First-principles data

With DFT-PBEsol, we obtain for the (110) surface of TiMn2Al (Fm-3m) (8.3 Å film) (remark: doubtful) a surface energy of 2.52 J/m^2.

Calculations on tetragonal BaTiNiAs₂(100) (I-4m2) (8.0 Å thick) with PBEsol+SOC yield a maximum local spin moment of 0.531 Bohr magnetons and a maximum absolute site-resolved orbital moment m_orb of 0.016 Bohr magnetons.

With DFT-HSE06, we obtain for orthorhombic ordered In₀.₄Al₀.₆P₀.₆As₀.₄ (Imm2) a calculated maximum bandgap in the neighbourhood of the Fermi energy of 1.988 eV and a calculated energy gap between occupied and unoccupied states of 1.988 eV.

With HSE12s, we obtain for a (100) film of ScPd₇Ge₂ (slab thickness of about 8 Å, indexed in the ordered cell, Pd atoms nearest the surface replaced with Pt) a calculated band-gap energy of 0.00 eV.

Calculations on BaBi2O6 (Fddd) with MACE-MPA-0 (machine-learned potential) yield a volume of 18.3 A^3/atom.

With HISS, we obtain for the (110) surface of NbMnCoGa (F-43m) (6.2 Å film) a calculated band-gap energy of 0.00 eV.

Calculations on cubic Cs₂NaAlF₆(110) (Fm-3m) (6.1 Å thick) with PET-MAD-S 1.6 (machine-learned potential) yield a surface energy of 0.42 J/m^2.

Calculations on monoclinic Y₈Ag₂Ga(100) (C2/m) (8.4 Å thick) with DFT (LDA) yield a workfunction of 2.77 eV.

Calculations on orthorhombic TaTi₇N₄ (Imma) (pair in the middle configuration) with PET-OMat-S (machine-learned potential) yield a pairwise interaction energy ΔE_int (positive = repulsive) of 0.007 eV.

With DFT-r2SCAN, we obtain for Zr substituting for Fe in L12 FePd3 (Pm-3m) (1 in 8) (remark: doubtful) a net spin magnetisation per cell of 31.29 Bohr magnetons.

With HISS, we obtain for Au substituting for Ag in Ag2SiTe3 (Cm) (1 in 12) a calculated maximum bandgap in the neighbourhood of the Fermi energy of 1.597 eV and a calculated energy gap between occupied and unoccupied states of 1.597 eV.

With N12, we obtain for orthorhombic HfPtGe (Pnma) a calculated energy gap between occupied and unoccupied states of 0.000 eV.